Q: What does DFT (r2SCAN) give for a Zn atom (bonded to 5 O at 1.91 to 2.42 Å) in reduced-density amorphous InGaZnO4 (ρ = 5.24 g cm⁻³) (melt-quench model no. 2, without defects) (remark: such values missed their lab check; a learned potential made the glass)?
A: The nuclear quadrupole coupling constant C_Q of ⁶⁷Zn is -30.7 MHz and the EFG asymmetry parameter η is 0.14.

Task: estimate the DFT (r2SCAN) result for a Zn atom (bonded to 5 O at 1.90 to 2.19 Å) in a-InGaZnO (In:Ga:Zn = 1:3:6) (melt-quench model no. 3, without defects) (remark: such values missed their lab check; a learned potential made the glass).
Answer: nuclear quadrupole coupling constant C_Q of ⁶⁷Zn 25.6 MHz and EFG asymmetry parameter η 0.02

Q: What does HSE06 on r2SCAN geometries give for a Zn atom (bonded to 4 O; 2.42 Å from the defect) at interstitial H (charge +1; as a hydroxyl; nearest metals Zn at 2.4 Å, In at 2.7 Å, In at 2.9 Å, In at 2.9 Å and In at 2.9 Å) in amorphous In-Ga-Zn oxide (In:Ga:Zn = 5:1:3) (remark: such values missed their lab check; a learned potential made the glass; includes a lasting rearrangement of the glass)?
A: The nuclear quadrupole coupling constant C_Q of ⁶⁷Zn is -17.2 MHz.

Q: What does LAK on r2SCAN geometries give for a Zn atom (bonded to 4 O; 3.68 Å from the defect) at interstitial H (charge -1; as H on metal; nearest metals Zn at 1.6 Å, Zn at 1.8 Å, Zn at 1.9 Å, Zn at 3.3 Å and Zn at 3.4 Å) in a-GaZnO (Ga:Zn = 1:5) (remark: such values missed their lab check; a learned potential made the glass; usually not the lowest form at this charge)?
A: The nuclear quadrupole coupling constant C_Q of ⁶⁷Zn is -17.5 MHz.

Q: What does r2SCAN with semicore states give for a Zn atom (bonded to 4 O at 1.92 to 2.11 Å) (the lower in coupling of 2 such) in a-InZnO (In:Zn = 1:2) (melt-quench model no. 1, without defects) (remark: such values missed their lab check; a learned potential made the glass; the sign means little, as η is near 1)?
A: The nuclear quadrupole coupling constant C_Q of ⁶⁷Zn is 22.5 MHz.

Task: estimate the HSE06 on r2SCAN geometries result for a Zn atom (bonded to 5 O; to 4 O without the defect; 3.79 Å from the defect) at an O vacancy holding one H (charge -1; as H on metal; the missing O was bonded to 1 In and 3 Zn; nearest metals Ga at 1.5 Å, In at 1.8 Å, Zn at 2.5 Å, Zn at 2.6 Å and Zn at 3.3 Å) in a-InGaZnO (In:Ga:Zn = 1:1:4) (remark: such values missed their lab check; a learned potential made the glass; metals trap two of the electrons, and in HSE06 such forms are almost never as stable as charge +1).
Answer: nuclear quadrupole coupling constant C_Q of ⁶⁷Zn 15.8 MHz

Task: estimate the LAK on r2SCAN geometries result for a Zn atom (neighbours O at 1.99, 1.99 and 2.00 Å; H at 1.78 Å; nearest metal In at 3.10 Å; 1.78 Å from the defect) at an O vacancy holding one H (charge +1; as H on metal; the missing O was bonded to 1 In and 3 Zn; nearest metals In at 2.0 Å, Zn at 2.1 Å, Zn at 2.2 Å, Zn at 2.7 Å and Zn at 3.2 Å) in a-InGaZnO (In:Ga:Zn = 3:1:1) (remark: such values missed their lab check; a learned potential made the glass).
Answer: nuclear quadrupole coupling constant C_Q of ⁶⁷Zn 21.7 MHz and EFG asymmetry parameter η 0.57

Task: estimate the HSE06 on r2SCAN geometries result for a Zn atom (bonded to 4 O; 2.48 Å from the defect) at interstitial H (charge -1; as H on metal; nearest metals Zn at 1.7 Å, In at 2.0 Å, Zn at 2.5 Å, Ga at 3.1 Å and Zn at 3.1 Å) in a-InGaZnO (In:Ga:Zn = 1:1:2) (remark: such values missed their lab check; a learned potential made the glass; usually not the lowest form at this charge).
Answer: nuclear quadrupole coupling constant C_Q of ⁶⁷Zn 24.2 MHz

Q: What does LAK on r2SCAN geometries give for a Zn atom (bonded to 3 O; to 4 O without the defect; 2.23 Å from the defect) at interstitial H (charge -1; as a hydroxyl; nearest metals Zn at 2.2 Å, In at 2.4 Å, In at 2.6 Å, In at 2.7 Å and Ga at 3.0 Å) in amorphous In-Ga-Zn oxide (In:Ga:Zn = 3:1:2) (remark: such values missed their lab check; a learned potential made the glass; metals trap two of the electrons, and in HSE06 such forms are almost never as stable as charge +1)?
A: The nuclear quadrupole coupling constant C_Q of ⁶⁷Zn is 21.7 MHz.

Task: estimate the DFT (r2SCAN) result for a Zn atom (with a share of the trapped electrons; neighbours O at 1.98, 2.00 and 2.09 Å; nearest metal In at 2.58 Å; 1.82 Å from the defect) at an O vacancy (charge 0; the missing O was bonded to 3 In and 1 Zn; nearest metals In at 1.7 Å, Zn at 1.8 Å, In at 2.2 Å, In at 3.0 Å and In at 3.3 Å) in a-InZnO (In:Zn = 2:1) (remark: such values missed their lab check; a learned potential made the glass; it may ionize in a larger cell).
Answer: nuclear quadrupole coupling constant C_Q of ⁶⁷Zn -21.5 MHz and EFG asymmetry parameter η 0.14

Task: estimate the HSE06 on r2SCAN geometries result for a Zn atom (bonded to 4 O; 3.60 Å from the defect) at an O vacancy (charge +2; the missing O was bonded to 1 In and 2 Ga; nearest metals In at 2.0 Å, Ga at 2.6 Å, Ga at 2.7 Å, Zn at 3.1 Å and Zn at 3.3 Å) in a-InGaZnO (In:Ga:Zn = 2:1:1) (remark: such values missed their lab check; a learned potential made the glass; the sign means little, as η is near 1).
Answer: nuclear quadrupole coupling constant C_Q of ⁶⁷Zn 21.7 MHz

Q: What does DFT (r2SCAN) give for a Zn atom (bonded to 5 O; 3.00 Å from the defect) at interstitial H (charge -1; as H on metal; nearest metals Zn at 1.7 Å, In at 2.0 Å, In at 2.6 Å, Zn at 3.0 Å and Ga at 3.1 Å) in a-InGaZnO (In:Ga:Zn = 1:2:1) (remark: such values missed their lab check; a learned potential made the glass; usually not the lowest form at this charge)?
A: The nuclear quadrupole coupling constant C_Q of ⁶⁷Zn is -17.9 MHz and the EFG asymmetry parameter η is 0.82.

Q: What does DFT (r2SCAN) give for a Zn atom (bonded to 4 O; 3.41 Å from the defect) at an O vacancy (charge 0; the missing O was bonded to 2 In and 2 Zn; nearest metals In at 1.4 Å, Zn at 2.1 Å, In at 2.7 Å, Zn at 3.2 Å and Zn at 3.3 Å) in a-InZnO (In:Zn = 1:3) (remark: such values missed their lab check; a learned potential made the glass; includes a lasting rearrangement of the glass)?
A: The nuclear quadrupole coupling constant C_Q of ⁶⁷Zn is -9.8 MHz and the EFG asymmetry parameter η is 0.65.

Q: What does HSE06 on r2SCAN geometries give for a Zn atom (bonded to 4 O; 3.56 Å from the defect) at an O vacancy (charge 0; the missing O was bonded to 4 Zn; nearest metals Zn at 1.4 Å, Zn at 1.7 Å, Zn at 2.1 Å, Zn at 2.5 Å and Zn at 3.6 Å) in a-InZnO (In:Zn = 1:5) (remark: such values missed their lab check; a learned potential made the glass)?
A: The nuclear quadrupole coupling constant C_Q of ⁶⁷Zn is 21.7 MHz.

Q: What does HSE06 on r2SCAN geometries give for a Zn atom (bonded to 4 O; 3.16 Å from the defect) at interstitial H (charge -1; as a hydroxyl; nearest metals Ga at 2.4 Å, Zn at 2.4 Å, Zn at 2.7 Å, Zn at 3.1 Å and Zn at 3.2 Å) in a-GaZnO (Ga:Zn = 1:1) (remark: such values missed their lab check; a learned potential made the glass; metals trap two of the electrons, and in HSE06 such forms are almost never as stable as charge +1; includes a lasting rearrangement of the glass)?
A: The nuclear quadrupole coupling constant C_Q of ⁶⁷Zn is 12.9 MHz.

Q: What does DFT (r2SCAN) give for a Zn atom (neighbours O at 1.92, 1.94, 1.99 and 2.10 Å; nearest metal In at 3.04 Å; 2.48 Å from the defect) at interstitial H (charge +1; as a hydroxyl; nearest metals Zn at 2.5 Å, Zn at 2.6 Å, In at 2.8 Å, Zn at 2.9 Å and Zn at 3.0 Å) in a-InGaZnO (In:Ga:Zn = 2:1:2) (remark: such values missed their lab check; a learned potential made the glass)?
A: The nuclear quadrupole coupling constant C_Q of ⁶⁷Zn is 23.6 MHz and the EFG asymmetry parameter η is 0.43.